{"formula": "KNbCl6", "sg": "P-4n2", "xc": "r2SCAN+rVV10", "ΔH_f [eV/atom]": -1.78}
{"formula": "BiILa4O4", "sg": "#12", "xc": "r2SCAN+rVV10", "volume per atom [Å^3/atom]": 22.8}
{"formula": "AlFeGa4Sc", "sg": "#123", "xc": "r2SCAN", "total magnetic moment per atom [μ_B/atom]": 0.00}
{"formula": "BaCo4S4", "sg": "#65", "case": "double counting: fixed, kelvin: 600", "xc": "PBEsol+DMFT at 600 K with a fixed double counting, paramagnetic", "E_g (DMFT, paramagnetic) [eV]": 0.0, "DMFT mass renormalization": 2.8, "DMFT-calculated electronic heat capacity coefficient per f.u. [mJ/(mol K²)]": 151.6, "largest long-lived local moment along one axis in paramagnetic DMFT [μB]": 1.3, "maximum DMFT instantaneous local moment √⟨m_z²⟩ [μB]": 1.81}
{"formula": "As2Be2Ca", "sg": "#164", "xc": "r2SCAN+rVV10", "volume per atom [Å^3/atom]": 17.5}
{"formula": "HfB2O5", "sg": "I41/amd", "xc": "r2SCAN", "calculated direct band gap [eV]": 5.42}
{"formula": "SnTa4Te", "sg": "#51", "xc": "PBE", "total magnetic moment per atom [μ_B/atom]": 0.00}
{"formula": "BBeMo", "sg": "#63", "xc": "r2SCAN", "mass density [g/cm3]": 6.31, "signed distance to the hull of all other phases (positive above) [meV/atom]": 185, "atomization energy per atom [eV/atom]": 5.43, "electronic DOS g(E_F) [per eV per atom]": 0.42}
{"formula": "Cs4Au3NH2", "sg": "Amm2", "xc": "HSE06", "calculated E_g [eV]": 1.44}
{"formula": "BiCsF6", "sg": "#148", "xc": "HSE06", "calculated E_g [eV]": 5.40}
{"formula": "Al2BaGe2", "sg": "#62", "xc": "r2SCAN", "ΔH_f [eV/atom]": -0.49}
{"formula": "TaNbS2Cl6", "sg": "Cc", "xc": "r2SCAN+rVV10", "ΔH_f [eV/atom]": -1.42}
{"formula": "CaNa2Sb2", "sg": "#127", "xc": "r2SCAN+rVV10", "calculated direct band gap [eV]": 0.12}
{"formula": "AgAuCl6Cs2", "sg": "#20", "xc": "HSE06", "calculated E_g [eV]": 2.89}
{"formula": "Li2NiO4Zr", "sg": "#119", "xc": "r2SCAN", "maximum atomic magnetic moment μ_max [μB]": 1.58, "magnetic polarization J [T]": 0.00, "energy of the lowest non-ferromagnetic order relative to the ferromagnetic state [meV per magnetic atom]": -133}
{"formula": "As2Be2NaRb", "sg": "#164", "xc": "r2SCAN", "ΔH_f [eV/atom]": -0.51}